Calculated properties

As1 Au1 Cl1 Li1 [Pmmn], (010) surface, 11.9 Å thin film / DFT-PBE / D(E) averaged from about 0.2 eV below to about 0.2 eV above E$_F$ 0.225 states/eV per atom